First-principles data

compound	symmetry	system	theory	EA [eV]
Li3PS4	Pmn21	(110) surface, ending in Li over S, Li and S, from the bulk band edges	HSE06	2.57
ordered W$_{0.25}$Mo$_{0.75}$SeS(0001) surface	P3m1	top layer S, then W, S and Se, from the bulk band edges	r2SCAN+rVV10	4.68
β-platinum(IV) oxide(100) surface	Pnnm	top layer O, then Pt, from the bulk band edges	r²SCAN	6.71
BaPO3F	P21/c	(100) surface, ending in Ba over O, from the bulk band edges	r²SCAN	-0.35